Calculated properties

Formula	Symmetry	System	Theory	Remark	Result	lab value
Sb	Im-3m	-	revPBE	-	density of states within about 0.2 eV of the Fermi energy 0.646 states/eV per atom; avg. Fermi velocity v_F 13.82 10⁵ m/s	-
CaHgBiF	P4/nmm	on the lattice of CaCdBiF	DFT (r2SCAN)	-	mean NN distance 2.722 angstrom; ⟨d_NN⟩ (Hg site, 8-fold coordination) 3.048 angstrom	-
NbSi5C6	P3m1	-	PET-OMat-S (machine-learned potential)	-	bulk modulus K 199 GPa	-
wurtzite BP	P63mc	-	DFT (LDA)	-	min. optical phonon freq. at Γ (imag. as negative) 213.0 cm^-1; ε_∞ (isotropic average) 9.152	BP (zinc-blende, F-43m): electronic permittivity 8.2
GeSi11	Cm	-	DFT (PBE)	-	formation enthalpy 0.0 eV per atom	-
AlSbO4	P3121	+1.5% biaxial strain in the (0001) plane	PBE+D3	-	strain energy 1.061 meV atom⁻¹; average in-plane stress (tensile positive) 0.729 GPa	-
SrScCu10	P6/mmm	uniaxial strain ∥ [0001]: -3%	DFT (PBE)	-	density of states within about 0.4 eV of the Fermi energy 0.525 states/eV per atom; strain energy 6.338 meV atom⁻¹; uniaxial tensile stress (negative in compression) -4.612 GPa	-
In6GaSb7	R3m	(0001) biaxial strain, ε = +1.6%	DFT (PBEsol)	doubtful	density of states within about 0.4 eV of the Fermi energy 0.072 states/eV per atom	-
MgCd2S2Se	P3m1	(11-20) biaxial strain, ε = -0.8%	DFT (PBEsol)	-	strain energy 0.974 meV atom⁻¹; average in-plane stress (tensile positive) -0.663 GPa	-
Si4C3Ge	Pmm2	at 8 GPa	rev-vdW-DF2	-	density of states within about 0.2 eV of the Fermi energy 0.143 states/eV per atom	-
ScAlN2	P4/mmm	-	AM05	-	arithmetic mean of the Voigt and Reuss shear moduli 179.6 GPa; modulus of elasticity (Hill average) 424.9 GPa; elastic constant C11 485.4 GPa; elastic constant C12 57.84 GPa; elastic constant C13 130.0 GPa	-
YTaO4	I41md	-	DFT (PBE)	-	computed bandgap 3.3 eV	YTaO4 (phase not stated): optical gap 5.1 eV (undoped, absorption and luminescence spectra)
SnHfSiO6	P2	(001) biaxial strain, ε = +1%	DFT (PBEsol)	-	mean atomic volume 20 Å³/atom	-
VZn2Ge	P4/mmm	-	DFT (PBEsol)	-	magnetic moment per atom 0.2 Bohr magnetons per atom	-
La2RuAlO6	P4/mmm	at 12 GPa	revTPSS	-	density of states within about 0.2 eV of the Fermi energy 0.334 states/eV per atom	-
4H-SiC	P6_3mc	-	GFN1-xTB (tight binding)	-	reciprocal of the direction-averaged inverse hole effective mass 1.051 m0	hole mass 1 m_e (4H, density-of-states)
Ba2LaNbO6	C2/m	(001) biaxial strain, ε = -1.2%	DFT (PBEsol)	-	computed minimum vertical band gap 3.243 eV	-
Ge2PbC3	P3m1	-0.75% uniaxial strain along [0001]	DFT (r2SCAN)	-	mean transverse normal strain 0.118 %	-
Ir3Co5	Fmm2	(100) biaxial strain, ε = -2.4%	SevenNet-0 (machine-learned potential)	-	mean atomic volume 12 Å³/atom	-
Ti2Pt3SSe9	P3m1	-	rVV10	doubtful	density of states within about 0.4 eV of the Fermi energy 0.328 states/eV per atom	-
TiWCo4	F-43m	uniaxial strain ∥ [110]: -1%	MACE-MPA-0 (machine-learned potential)	-	strain energy 0.860 meV atom⁻¹; uniaxial tensile stress (negative in compression) -2.255 GPa	-
Ge2Zn2SeTe3	P4/mmm	-	DFT (PBE)	doubtful	density of states within about 0.2 eV of the Fermi energy 0.226 states/eV per atom	-
WSeTe	-	2D sheet	RPBE	doubtful	CBM depth below vacuum 3.2 eV	-
AuTlAsCl	P3m1	at 2 GPa	DFT (LDA)	doubtful	avg. Fermi velocity v_F 3.193 10⁵ m/s	-
Ti3NiSi4	Pmm2	at 16 GPa	DFT (PBEsol)	-	density of states within about 0.2 eV of the Fermi energy 0.618 states/eV per atom	-
WMoCo6	P-6m2	at 20 GPa	DFT (PBE)	-	density of states within about 0.2 eV of the Fermi energy 0.736 states/eV per atom; spin polarisation of the electronic states near the Fermi level -6.49 %; highest spin moment of any atom 0.314 Bohr magnetons	-
Pt3Zn3Sn2	Pmm2	-	PET-MAD-S 1.6 (machine-learned potential)	-	arithmetic mean of the Voigt and Reuss shear moduli 25.74 GPa; modulus of elasticity (Hill average) 71.31 GPa	-
Mg5Se2Te3	R3m	-	hybrid DFT (HSE06)	-	computed bandgap 2.6 eV	-
TiSi2O6	C222	(001) biaxial strain, ε = -2%	PBE0	-	computed bandgap 6.6 eV	-
LiScBi2O7	C2	-	DFT (PBE)	doubtful	reciprocal of the direction-averaged inverse hole effective mass 2.368 m0	-
LuCo2SnGe	I4mm	-	PET-OMat-S (machine-learned potential)	-	elastic constant C44 53.80 GPa	-
CoCu	R-3m	-	vdW-DF-C09	doubtful: it includes the strain energy of another functional's geometry	formation enthalpy 0.1 eV per atom	-